Compound; Space group; Method; Volume [Å³/atom]
AgPdSr₂; P4/mmm; AM05; 27